compound; symmetry; system; theory; remark; result
Hf₂N₂Se; Immm; constrained to the Hf₂N₂S lattice; LC-ωPBE; -; theoretical band gap 8.1 eV
GdLuCo₂Si₂; Imma; -; PBEsol; -; formation energy -0.8 eV per atom
Ag₂HgSiS₂Se₂; C2; -; B3LYP+SOC; -; volume 26 Å³ per atom
TiSiC₂; P3m1; -; LDA; -; "hole mass (harmonic mean over directions) 0.296 m_e; shear modulus (Hill average) 78.86 GPa; Young's modulus (Hill average) 207.4 GPa; elastic constant C11 359.8 GPa; elastic constant C12 139.6 GPa"
ordered Cd₀.₂Hg₀.₈Se; I4̄; -; Stillinger-Weber (force field); -; "elastic constant C44 25.10 GPa; Poisson's ratio (Hill average) 0.322; longitudinal speed of sound in a polycrystal 3.211 km/s; transverse speed of sound in a polycrystal 1.644 km/s; elastic Debye temperature 180.4 K"
LiTiRuP; F-43m; -; PET-OMat-S+D3(BJ) (machine-learned potential); -; "longitudinal speed of sound in a polycrystal 6.846 km/s; transverse speed of sound in a polycrystal 3.753 km/s; elastic Debye temperature 540.5 K"
NbPdZn2; P4/mmm; -; HSE06; without LO-TO splitting; highest zone-center phonon frequency 221 cm⁻¹
ordered RuGa₀.₅Al₀.₅; P4/mmm; -; vdW-DF-cx; -; "density of states within about 0.2 eV of the Fermi level 0.825 states/eV per atom; mean Fermi velocity 4.490 10⁵ m/s"
BaEuRu₂Ir₂Ge₄; C222; -; PBEsol; -; "density of states within about 0.4 eV of the Fermi level 1.011 states/eV per atom; spin polarisation near the Fermi level 60.82 %; shear modulus (Hill average) 65.04 GPa; Young's modulus (Hill average) 161.2 GPa; highest zone-centre vibration of the computed cell 272.3 cm⁻¹; largest spin moment on one atom 6.730 μB"
ordered In₀.₆Ga₀.₄P₀.₆Sb₀.₄; R3m; +1% uniaxial strain parallel to [11̄00]; HSE06; -; "energy relative to the unstrained cell 0.343 meV/atom; uniaxial stress, positive in tension 0.710 GPa"
FrAgS; Cmcm; -; PBEsol; without LO-TO splitting; highest zone-center phonon frequency 356 cm⁻¹
LaAu₄ZnIn; I4̄m2; -; HSE06; -; formation energy -0.6 eV per atom
Cd3S2Te; P63mc; -; PET-OMAD-S (machine-learned potential); -; volume 28 Å³ per atom
Cu₂SiO₄; I4̄2d; (001) biaxial strain, ε = +0.8%; LDA+U; -; largest spin moment on one atom 0.696 μB
AlB2N3; I-4m2; -; HSE06; -; theoretical smallest direct gap 5.059 eV
Y₃Bi₅O₄; C2; -; TM; -; theoretical band gap 0.0 eV
AgCd₂GaTe₄; I4̄2m; -; DD-r2SCANH; -; theoretical smallest direct gap 1.528 eV
Rb2LiMoF6; Fm-3m; -; HSE06; -; "density 4.342 g/cm³; mean distance to the nearest neighbour 2.249 Å; lattice constant a 8.403 Å; mean distance from the Rb site to its 12 nearest neighbours 2.971 Å"
NaGaTe2; I-42d; -; HSE06; -; "density 4.223 g/cm³; mean distance to the nearest neighbour 2.748 Å; lattice constant a 7.102 Å; lattice constant c 10.85 Å; mean distance from Na to its 4 nearest neighbours 3.115 Å"
Ta2AgGa5; P4/mmm; -; PBEsol; -; bulk modulus 138 GPa
Al₃PAs₂; P6₃mc; -2% uniaxial strain parallel to [11̄00]; GFN1-xTB (tight binding); -; volume 21 Å³ per atom
NaAsS2; Cc; -; LDA; -; bulk modulus 25 GPa
ordered ZrAs₀.₅P₀.₅; R3m; -; MACE-MPA-0 (machine-learned potential); -; lowest optical phonon at the zone centre (negative if imaginary) 129.7 cm⁻¹
Hf₂ZrN₄; C2/m; -; r²SCAN; doubtful: two programs disagree under PBEsol; static dielectric constant 46
Mg2GeSe4; Fd-3m; at 3 GPa; r²SCAN; -; volume 22 Å³ per atom
Li₇Zn; Fm3̄m; -; r²SCAN; -; volume 18 Å³ per atom
BeMgCd₂Te₄; P4̄2m; -; AM05; -; formation energy -0.5 eV per atom
Lu₂AgO₂; I4/mmm; -; PBEsol; -; "density of states within about 0.4 eV of the Fermi level 0.180 states/eV per atom; highest zone-centre vibration of the computed cell 615.6 cm⁻¹"
Zr₂GeN; P6₃/mmc; -; HSE06; without LO-TO splitting; highest zone-center phonon frequency 532 cm⁻¹
RbSr₂TaO₅; Immm; constrained to the RbBa₂TaO₅ lattice; r²SCAN; -; theoretical band gap 3.7 eV
MoNAs; C2/m; -; PBEsol; -; elastic Debye temperature 404.4 K
CrB-type YGe; Cmcm; strained +3.6% in shear between [010] and [100]; SevenNet-0 (machine-learned potential); without LO-TO splitting; highest zone-center phonon frequency 155 cm⁻¹